1. gaseous tBuCHO, name: 2,2-dimethylpropanal: binary-encounter-Bethe (BEB) theory on G0W0 levels//ωB97X-D3(BJ) (remark: not checked against measurements) energy of the electron-impact ionisation cross-section maximum 78 eV
2. gaseous AlCl2(NEtMe), name: dichloro(ethylmethylamido)aluminium: binary-encounter-Bethe (BEB) theory on G0W0 levels//ωB97X-D3(BJ) (remark: not checked against measurements) energy of the electron-impact ionisation cross-section maximum 70 eV
3. gaseous BH(OH)2, name: dihydroxyborane: binary-encounter-Bethe (BEB) theory on G0W0 levels//ωB97X-D3(BJ) (remark: not checked against measurements) energy of the electron-impact ionisation cross-section maximum 90 eV
4. gaseous SnH2(OMe2), name: (dimethyl ether)dihydridotin: binary-encounter-Bethe (BEB) theory on G0W0 levels//ωB97X-D3(BJ) (remark: not checked against measurements) energy of the electron-impact ionisation cross-section maximum 64 eV
5. gaseous GeMe3(CF3), name: trimethyl(trifluoromethyl)germane: binary-encounter-Bethe (BEB) theory on Hartree-Fock orbitals with an ωB97M-V threshold (remark: not checked against measurements; its ionization threshold is unsure) energy of the electron-impact ionisation cross-section maximum 86 eV
6. gaseous GaCl3(OMe2), name: trichloro(dimethyl ether)gallium: binary-encounter-Bethe (BEB) theory on G0W0 levels//ωB97X-D3(BJ) (remark: not checked against measurements) energy of the electron-impact ionisation cross-section maximum 75 eV
7. gaseous SnMe3(NHtBu), name: (tert-butylamido)trimethyltin: binary-encounter-Bethe (BEB) theory on G0W0 levels//ωB97X-D3(BJ) (remark: not checked against measurements) energy of the electron-impact ionisation cross-section maximum 70 eV
8. gaseous GeF4(NH3), name: amminetetrafluorogermanium: binary-encounter-Bethe (BEB) theory on G0W0 levels//ωB97X-D3(BJ) (remark: not checked against measurements) energy of the electron-impact ionisation cross-section maximum 106 eV